formula & symmetry & system & observed & theory & remark & result \\
\hline
orthorhombic CdZn$_{3}$STe$_{3}$ & Amm2, No. 38 & - & - & MACE-MPA-0 (machine-learned potential) & - & V/N 29 Å³ per atom \\
MgLu3Rh3ZnCu & Pm & - & - & r²SCAN & - & E$_{f}$ -0.7 eV per atom \\
hexagonal RuRh$_{3}$(0001) surface & P6$_{3}$/mmc, No. 194 & 4.3-Å-thick slab & - & HSE06 & doubtful: it includes the strain energy of another functional's geometry & E$_{surf}$ 2.3 J m-2 \\
Pd2InO4 & C2/c & Sn substituting for In, 1 in 4 & - & r2SCAN+rVV10 & doubtful: it includes the strain energy of another functional's geometry & substitution energy E$_{sub}$ -0.7 eV \\
tetragonal U$_{2}$Pt$_{2}$In(100) surface & P4/mbm, No. 127 & 7.7-Å-thick slab & bulk U2Pt2In (U3Si2 type, P4/mbm): band gap = 0 eV (a metal, no gap) & HSE06 & not the ground state & calculated energy gap 0.0 eV \\
trigonal ScNi$_{2}$P$_{2}$ & P-3m1, No. 164 & neutral P self-interstitial, 30-atom supercell & - & r²SCAN & - & electronic DOS in a window of about ±0.4 eV centered on the Fermi energy 0.577 states/eV per atom \\
tetragonal In$_{2}$GaAsSb$_{2}$(100) surface & I-4m2, No. 119 & 6.6-Å-thick slab & - & HSE06 & - & VBM depth below vacuum 4.9 eV \\
beta-K2SO4-type barium orthosilicate & - & Na substituting for Ba (20-fold site), site fraction 1/8 & - & GGA-PBEsol & - & substitution energy E$_{sub}$ 4.8 eV \\
Ag4Al3 & I4/mmm & (101) surface, 8.5 Å film & - & GGA-PBEsol & - & electronic DOS in a window of about ±0.2 eV centered on the Fermi energy 0.325 states/eV per atom \\
trigonal BaAlSnH(11-20) surface & P3m1, No. 156 & 6.9-Å-thick slab & - & PET-OMat-S (machine-learned potential) & - & E$_{surf}$ 0.7 J m-2 \\
hexagonal LaPdP & P6$_{3}$/mmc, No. 194 & Zn substituting for Pd, site fraction 1/8 & - & optB88-vdW & doubtful & electronic DOS in a window of about ±0.4 eV centered on the Fermi energy 0.502 states/eV per atom \\
monoclinic Ba$_{3}$Sr$_{3}$Ta$_{2}$N$_{6}$ & Pm, No. 6 & - & - & GGA-PBEsol & - & E$_{f}$ -0.9 eV per atom \\
C15 uranium dialuminide & - & Sc substituting for U, site fraction 1/8 & - & HISS & doubtful: the cells may be in different spin or electronic states, so their differences needn't come from the stated change & electronic DOS in a window of about ±0.4 eV centered on the Fermi energy 0.463 states/eV per atom; spin polarisation of the electronic states near the Fermi level 9.82 %; net spin magnetic moment per cell 19.22 μB; maximum local spin moment 2.664 μB \\
tetragonal RhAgAuZn$_{3}$ & I4/mmm, No. 139 & - & - & GGA-PBEsol & - & electronic DOS in a window of about ±0.4 eV centered on the Fermi energy 0.266 states/eV per atom; polycrystalline shear modulus in the Voigt-Reuss-Hill approximation 43.25 GPa; E$_{Hill}$ 117.9 GPa; largest normal-mode wavenumber at the simulation cell's Brillouin-zone center 241.6 1/cm; alloy formation enthalpy from the P4/mmm parent compounds RhAu$_{2}$Zn$_{3}$ and RhAg$_{2}$Zn$_{3}$ -14.48 meV per atom; Poisson's ratio (Hill) 0.364 \\
gallium nitride & - & Re substituting for Ga, doped with 2.78% rhenium & - & r²SCAN & doubtful & net spin magnetic moment per cell 0.111 μB; maximum local spin moment 0.059 μB \\
monoclinic ZrSnSe$_{4}$ & P2/c, No. 13 & - & - & LDA & - & calculated energy gap 0.2 eV \\
inverse perovskite La$_{3}$InN & - & - & - & LAK & - & electronic DOS in a window of about ±0.4 eV centered on the Fermi energy 0.478 states/eV per atom \\
Fe5Co3B4 & Cm & neutral B vacancy (next to 2 B, 1 Co and 7 Fe), 36-atom cell, from the pure elements & - & BEEF-vdW & doubtful: it includes the strain energy of another functional's geometry & defect formation energy 1.4 eV \\
monoclinic RbAg$_{3}$Te$_{2}$ & C2/m, No. 12 & - & - & SCAN+rVV10 & - & V/N 34 Å³ per atom \\
cubic tantalum monoxide(110) surface & Pm-3m, No. 221 & 12.8-Å-thick slab & - & GGA-PBEsol & - & WF 3.5 eV \\
tetragonal BaAg$_{2}$BiAs & P4/nmm, No. 129 & Rb substituting for Ba, site fraction 1/8 & - & GGA-PBEsol & - & electronic DOS in a window of about ±0.4 eV centered on the Fermi energy 0.293 states/eV per atom \\
tetragonal Rh$_{3}$CuAl$_{2}$ & P4/mmm, No. 123 & neutral Cu on the Rh site (8-fold site), 24-atom cell, μ$_{i}$ = μ$_{i}$(pure element) & - & SCAN & doubtful: it includes the strain energy of another functional's geometry & defect formation energy 0.5 eV \\
monoclinic V$_{8}$O$_{19}$Br & Cm, No. 8 & - & - & GGA-PBEsol & - & maximum local spin moment 0.207 μB \\
ScHf2NbO8 & I-4 & neutral O vacancy (3-fold site), 24-atom cell, from the pure elements & - & MACE-MPA-0 (machine-learned potential) & - & defect formation energy 4.8 eV \\
RbMg4Sb3 & P4/mmm & neutral Rb vacancy, 32-atom cell & - & r²SCAN & - & mean radial shift ⟨Δr⟩ of the defect's first neighbours (negative if inward) -0.003 angstrom; maximum change in position of a host atom 0.088 angstrom \\
Ca2VO4 & Pbam & (010) surface, 9.2 Å film & - & GGA-PBEsol & - & E$_{surf}$ 1.3 J m-2 \\
tetragonal CaRhGeSi$_{2}$ & I4mm, No. 107 & - & - & GGA-PBEsol & - & V/N 18 Å³ per atom \\
rhombohedral Pb$_{2}$ZrNbO$_{6}$ & R3m, No. 160 & Au substituting for Pb (site 1 of 2), site fraction 1/8 & - & HSE06 & doubtful & substitution energy E$_{sub}$ -1.2 eV \\
rhombohedral ordered Hg$_{0.5}$Zn$_{0.5}$O & R-3m, No. 166 & - & - & HSE06 & - & conduction-band effective mass 0.36 m0 \\
monoclinic ordered Ge$_{0.5}$Si$_{0.5}$O$_{2}$ & P2$_{1}$/c, No. 14 & neutral O monovacancy (next to 1 Ge and 2 Si), 36-atom cell, μ$_{i}$ = μ$_{i}$(pure element) & - & GGA-PBEsol & - & defect formation energy 5.4 eV \\
Sc6In2N & Fm-3m & neutral N vacancy, 36-atom cell & - & GGA-PBEsol & - & electronic DOS in a window of about ±0.4 eV centered on the Fermi energy 0.958 states/eV per atom \\
Cu5In & Cmmm & Zn substituting for Cu (site 1 of 3), 1 in 30 & - & LDA & - & substitution energy E$_{sub}$ 0.0 eV \\